Within PBE+D3(BJ), Sb_{Se} (site 1 of 2) in Al4TeSe2S (#156) (1/8 substitution) (remark: doubtful: the moment doesn't fit the electron count, so bands are partly filled on this k-mesh) is found to have a theoretical width of the largest electronic gap close to EF of 0.576 eV and a theoretical electronic gap between occupied and empty levels of 0.000 eV. A neutral S vacancy in MgSO4 (Cmcm) (36-atom cell) was studied in DFT-LDA, where its theoretical width of the largest electronic gap close to EF equals 3.712 eV and its theoretical electronic gap between occupied and empty levels equals 3.712 eV.